Simulation summary

compound; symmetry; theory; frequency of the strongest IR mode [1/cm]; intensity of the strongest infrared line [km/mol]; infrared intensity sum [km/mol]; highest polar LO phonon frequency [1/cm]
BaMoO4; I41/amd; r2SCAN; 825; 1870; 3539; 926
Mg2AsPO7; Cm, no. 8; r2SCAN; 1080; 841; 7659; 1162
V2O5; C2/m, no. 12; r2SCAN+rVV10 and r2SCAN; 503; 4044; 12562; 1103
monoclinic KCrF3; -; r2SCAN+U and HSE06; 509; 255; 1105; 593
CdZnS2; I-42d; r2SCAN; 250; 691; 1116; 331
Ca2Mn3O8; C2/m, no. 12; r2SCAN+U and HSE06; 407; 2193; 11818; 740
In4GeS4; Pa-3, no. 205; r2SCAN; 259; 874; 3236; 330
Ca2CrNbO6; P2_1/c, no. 14; r2SCAN+U and HSE06; 557; 1601; 13368; 790
Ga2Cr4O9; P-3c1, no. 165; r2SCAN+U and HSE06; 526; 5027; 11684; 738
Ba2RhTaO6; P63/mmc; r2SCAN; 502; 1861; 11276; 846
AgZn(SO4)2; C2/m, no. 12; PBEsol+U; 1059; 2911; 10045; 1189
V2O3(OH)2; C2/m, no. 12; r2SCAN+U+rVV10 and HSE06; 2922; 10419; 23385; 3189
Ba2LaBiO6; C2/m, no. 12; r2SCAN; 504; 1229; 8511; 618
Ba2WO3F4; Cc, no. 9; r2SCAN; 648; 1683; 5625; 975
BaMg3GeN4; Cm, no. 8; r2SCAN; 392; 1332; 8504; 769
Cr2ZrO8; P-3m1; r2SCAN+rVV10 and r2SCAN; 809; 10193; 16548; 1096
FeCrV2O8; C2/m, no. 12; r2SCAN+U and HSE06; 624; 2757; 14543; 1049
Sr2HfS4; Pbam, no. 55; r2SCAN+rVV10 and r2SCAN; 144; 883; 3282; 344
Ba2Si3O8; P21/c; r2SCAN; 981; 982; 8585; 1162
BaCo2(P2O7)2; P-1, no. 2; r2SCAN+U and HSE06; 1098; 3813; 21137; 1265
clinopyroxene CoGeO3; -; r2SCAN+U and HSE06; 727; 556; 2849; 861
Ge3As4; P-43m, no. 215; r2SCAN; 279; 481; 677; 285
BaCaPb; Pnma, no. 62; r2SCAN; 65; 114; 525; 165
BaMg5Sb4; P-3m1, no. 164; r2SCAN+rVV10 and r2SCAN; 220; 1344; 3719; 258